DFT results

methylated amorphous SiO2 (a model of SiOCH), with 2.8 Si-CH3 and 1.4 OH per nm², carrying the product of O-H* + Ru(dmbd)(CO)3 → O-Ru(CO)3(dmbd·H)*, reaction Ru(CO)3(dmbd·H)* + H2 → RuH(CO)3(dmbd·H)* + H* (with that H on an atom that held the fragment), 1.45 nm² slab cell, gas phase at 10 Pa by transition-state theory on r²SCAN+rVV10 (remark: not checked against measurements; one patch of a glass that a learned potential made; the product can fall back, so it assumes a further step that takes 1 s; the slab may have a lower form; with estimated vibrations) => log10 of the net rate per site in s⁻¹ at 150 °C, ignoring competing reactions -15.8, log10 of the net rate per site in s⁻¹ at 250 °C, ignoring competing reactions -14.7, log10 of the net rate per site in s⁻¹ at 350 °C, ignoring competing reactions -14.0, log10 of the net rate per site in s⁻¹ at 450 °C, ignoring competing reactions -13.5